We ran ωB97X-D3(BJ) on the transition state of the gas-phase abstraction Zn(C2H5)2 + H → Zn(CH3CH)(C2H5) + H2 (doublet path) and found that its length of the breaking C–H bond is 1.32 angstrom, its MBO of the breaking C–H bond is 0.51, its length of the forming H–H bond is 0.98 angstrom and its Mayer bond order (MBO) of the H–H bond being formed is 0.44.

We ran ωB97X-D3(BJ) on the transition state of the gas-phase oxidative addition Rh(acac)(CO) + CH4 → RhH(acac)(CH3)(CO) (singlet path, step 2 of 2; acac: acetylacetonate) and found that its scissile C–H bond distance is 1.65 angstrom, its Mayer bond order (MBO) of the C–H bond cleaved during the reaction is 0.24, its r(Rh–C) for the bond made in the reaction is 2.08 angstrom, its Mayer bond order of the new Rh–C bond made by the reaction is 0.86, its r(Rh–H) for the bond made in the reaction is 1.52 angstrom and its Mayer bond order of the new Rh–H bond made by the reaction is 0.77.

When gaseous CHCl⁻ (doublet, anion of: chloromethylene) is calculated with ωB97X-D3(BJ), the distance between C and H is 1.119 angstrom, the distance between C and Cl is 1.891 angstrom and the ∠Cl–C–H is 97 degrees.

When gaseous CHF2Cl⁺ (doublet, cation of: chlorodifluoromethane) is calculated with ωB97X-D3(BJ), the distance between C and H is 1.091 angstrom, the distance from the carbon centre to a ligand fluorine atom is 1.251 angstrom, the distance between C and Cl is 2.445 angstrom, the ∠Cl–C–F is 99 degrees, the ∠Cl–C–H is 90 degrees and the bond angle ∠(F–C–F) is 117 degrees.

When the abstraction reaction SiH2I2 + CH3 → SiHI2 + CH4 in the gas phase is calculated with ωB97X-D3(BJ), the length of the new carbon–hydrogen bond in the second reaction product is 1.10 angstrom, the second-product Mayer bond order for the newly created C–H bond is 1.00 and the C Hirshfeld charge (product 2) is -0.17 e.

We ran ωB97X-D3(BJ) on the transition state of the gas-phase abstraction Ru(C6H6)(chd) + H → Ru(cyclo[CH2CHCHCHCHCH])(C6H6) + H2 (doublet path; chd: 1,3-cyclohexadiene) and found that its length of the breaking C–H bond is 1.29 angstrom, its MBO of the breaking C–H bond is 0.55, its length of the forming H–H bond is 1.00 angstrom and its Mayer bond order (MBO) of the H–H bond being formed is 0.40.

We ran ωB97X-D3(BJ) on the gas-phase abstraction Al(CH3CH(CH3)O)(CH3)2 + CH3 → Al(CH3C(CH3)O)(CH3)2 + CH4 and found that its R_C–H (reacting bond in reactant 1) is 1.11 angstrom, its Mayer bond index for the C-H bond that reacts in the first reactant is 0.92, its Hirshfeld atomic charge on aluminum in reactant 1 is 0.61 e and its reaction-centre C charge in the first reactant by Hirshfeld partitioning is 0.03 e.

We ran ωB97X-D3(BJ) on the reactant-side complex (SiCl3(CH2CH2CH3) + Si(O)(OSiH3)3 → SiCl3(CH2CH2CH2) + Si(OH)(OSiH3)3, gas phase) (doublet; second reactant: a molecular model of a non-bridging oxygen, which is an Si-O radical; surface modeled: silica) and found that its scissile C–H bond distance is 1.10 angstrom, its Mayer bond order (MBO) of the C–H bond cleaved during the reaction is 0.97, its r(O–H) for the bond made in the reaction is 3.59 angstrom and its Mayer bond order of the new O–H bond made by the reaction is 0.00.

When the gas-phase abstraction Ru(chd)(CO)3 + Cl → Ru(cyclo[CH2CHCHCHCHCH])(CO)3 + HCl (chd: 1,3-cyclohexadiene) is calculated with ωB97X-D3(BJ), the R_C–H (reacting bond in reactant 1) is 1.10 angstrom, the Mayer bond index for the C-H bond that reacts in the first reactant is 0.94, the Hirshfeld atomic charge on ruthenium in reactant 1 is 0.28 e and the reaction-centre C charge in the first reactant by Hirshfeld partitioning is -0.08 e.

We ran ωB97X-D3(BJ) on the gas-phase abstraction Ir(MeCp)(chd) + O → Ir(cyclo[C(CH2)CHCHCHCH])(chd) + OH (chd: 1,3-cyclohexadiene) and found that its R_C–H (reacting bond in reactant 1) is 1.10 angstrom, its Mayer bond index for the C-H bond that reacts in the first reactant is 0.96, its Hirshfeld atomic charge on iridium in reactant 1 is 0.15 e and its reaction-centre C charge in the first reactant by Hirshfeld partitioning is -0.11 e.

When the gas-phase abstraction Ru(EtCp)(dmpd) + H → Ru(CH3C(CH2)CHC(CH2)CH2)(EtCp) + H2 (dmpd: 2,4-dimethylpentadienyl) is calculated with ωB97X-D3(BJ), the R_C–H (reacting bond in reactant 1) is 1.10 angstrom, the Mayer bond index for the C-H bond that reacts in the first reactant is 0.96, the Hirshfeld atomic charge on ruthenium in reactant 1 is 0.34 e and the reaction-centre C charge in the first reactant by Hirshfeld partitioning is -0.11 e.

We ran ωB97X-D3(BJ) on the transition state of the gas-phase reaction Al(CH3CH(CH3)O)(CH3)2 + Si(O)(OSiH3)3 → Al(CH3CH(CH2)O)(CH3)2 + Si(OH)(OSiH3)3 (doublet path; second reactant: a molecular model of a non-bridging oxygen, which is an Si-O radical; surface modeled: silica) and found that its length of the breaking C–H bond is 1.24 angstrom, its MBO of the breaking C–H bond is 0.69, its d(O–H) of the forming bond is 1.39 angstrom and its Mayer bond order (MBO) of the O–H bond being formed is 0.25.

We ran ωB97X-D3(BJ) on gaseous CHFClBr⁻ (doublet, in loosely held pieces, anion of: bromochlorofluoromethane) and found that its distance between C and H is 1.100 angstrom, its distance between C and F is 1.343 angstrom, its distance between C and Cl is 1.721 angstrom and its distance between C and Br is 3.540 angstrom.

When the transition state of the gas-phase oxidative addition Ir(EtCp) + CH4 → IrH(EtCp)(CH3) (step 2 of the 2-step singlet mechanism) is calculated with ωB97X-D3(BJ), the scissile C–H bond distance is 1.24 angstrom, the Mayer bond order (MBO) of the C–H bond cleaved during the reaction is 0.62, the r(Ir–C) for the bond made in the reaction is 2.18 angstrom, the Mayer bond order of the new Ir–C bond made by the reaction is 0.44, the r(Ir–H) for the bond made in the reaction is 1.74 angstrom and the Mayer bond order of the new Ir–H bond made by the reaction is 0.42.

We ran ωB97X-D3(BJ) on the first-order saddle point along the gas-phase abstraction path from In(CH3)3 + CH3 to In(CH2)(CH3)2 + CH4 (along the doublet reaction coordinate) and found that its length of the breaking C–H bond is 1.30 angstrom, its MBO of the breaking C–H bond is 0.56, its d(C–H) of the forming bond is 1.40 angstrom and its Mayer bond order (MBO) of the C–H bond being formed is 0.49.

When the gas-phase abstraction Ru(CH2CHCHCH2)(PhEt) + OH → Ru(cyclo[C(CHCH3)CHCHCHCHCH])(CH2CHCHCH2) + H2O (PhEt: ethylbenzene) is calculated with ωB97X-D3(BJ), the R_C–H (reacting bond in reactant 1) is 1.10 angstrom, the Mayer bond index for the C-H bond that reacts in the first reactant is 0.94, the Hirshfeld atomic charge on ruthenium in reactant 1 is 0.32 e and the reaction-centre C charge in the first reactant by Hirshfeld partitioning is -0.07 e.

When the transition state of the gas-phase abstraction Pt(MeCp)(CH3)3 + OH → Pt(cyclo[C(CH2)CHCHCHCH])(CH3)3 + H2O (along the doublet reaction coordinate) is calculated with ωB97X-D3(BJ), the length of the breaking C–H bond is 1.20 angstrom, the MBO of the breaking C–H bond is 0.73, the d(O–H) of the forming bond is 1.37 angstrom and the Mayer bond order (MBO) of the O–H bond being formed is 0.33.

We ran ωB97X-D3(BJ) on the transition state of the gas-phase abstraction Rh(acac)(cod) + OH → Rh(CH3C(O)CHC(CH2)O)(cod) + H2O (doublet path; acac: acetylacetonate, cod: 1,5-cyclooctadiene) and found that its length of the breaking C–H bond is 1.49 angstrom, its MBO of the breaking C–H bond is 0.45, its d(O–H) of the forming bond is 1.21 angstrom and its Mayer bond order (MBO) of the O–H bond being formed is 0.48.

We ran ωB97X-D3(BJ) on the transition state of the gas-phase abstraction Zn(C2H5)2 + CH3 → Zn(CH3CH)(C2H5) + CH4 (doublet path) and found that its length of the breaking C–H bond is 1.29 angstrom, its MBO of the breaking C–H bond is 0.56, its d(C–H) of the forming bond is 1.43 angstrom and its Mayer bond order (MBO) of the C–H bond being formed is 0.47.

We ran ωB97X-D3(BJ) on the reactant complex of the gas-phase abstraction Pt(MeCp)(CH3)3 + CH3 → Pt(cyclo[C(CH2)CHCHCHCH])(CH3)3 + CH4 (multiplicity = 2) and found that its scissile C–H bond distance is 1.10 angstrom, its Mayer bond order (MBO) of the C–H bond cleaved during the reaction is 0.96, its r(C–H) for the bond made in the reaction is 2.81 angstrom and its Mayer bond order of the new C–H bond made by the reaction is 0.03.

When the transition state of the gas-phase abstraction Pt(CH3)2(cod) + H → Pt(cyclo[CH2CH2CHCHCH2CHCHCH])(CH3)2 + H2 (doublet path; cod: 1,5-cyclooctadiene) is calculated with ωB97X-D3(BJ), the length of the breaking C–H bond is 1.28 angstrom, the MBO of the breaking C–H bond is 0.56, the length of the forming H–H bond is 1.01 angstrom and the Mayer bond order (MBO) of the H–H bond being formed is 0.42.

When the prereactive complex in the gas-phase abstraction reaction of Al(C2H5)3 with OH forming Al(C2H4)(C2H5)2 and H2O (multiplicity = 2) is calculated with ωB97X-D3(BJ), the scissile C–H bond distance is 1.10 angstrom, the Mayer bond order (MBO) of the C–H bond cleaved during the reaction is 0.97, the r(O–H) for the bond made in the reaction is 3.05 angstrom and the Mayer bond order of the new O–H bond made by the reaction is 0.00.

We ran ωB97X-D3(BJ) on the reactant complex of the gas-phase abstraction Nb((CH3)3CN)(N(CH3)2)3 + H → Nb((CH3)3CN)(CH3NCH2)(N(CH3)2)2 + H2 (multiplicity = 2) and found that its scissile C–H bond distance is 1.10 angstrom, its Mayer bond order (MBO) of the C–H bond cleaved during the reaction is 0.94, its hydrogen–hydrogen distance for the bond formed by the reaction is 2.80 angstrom and its H–H Mayer bond order (bond formed in the reaction) is 0.00.

We ran ωB97X-D3(BJ) on the gas-phase abstraction Ir(MeCp)(chd) + H → Ir(cyclo[CH2CHCHCHCHCH])(MeCp) + H2 (chd: 1,3-cyclohexadiene) and found that its R_C–H (reacting bond in reactant 1) is 1.11 angstrom, its Mayer bond index for the C-H bond that reacts in the first reactant is 0.93, its Hirshfeld atomic charge on iridium in reactant 1 is 0.15 e and its reaction-centre C charge in the first reactant by Hirshfeld partitioning is -0.08 e.